DFT results

1. hexagonal boron phosphide [P-6m2, no. 187], (0001) biaxial strain, ε = +1%: HSE06@PBE (remark: doubtful: the k-points may have missed a band edge, or a crossing of bands) calculated band gap E<sub>g</sub> 1.10 eV; vs measured: unstrained BP (adamantine, F-43m): band gap 2.0 eV (300 K)
2. orthorhombic Rb<sub>2</sub>Pd<sub>3</sub>S<sub>4</sub> [Fmmm, no. 69]: HSEsol calculated band gap E<sub>g</sub> 2.20 eV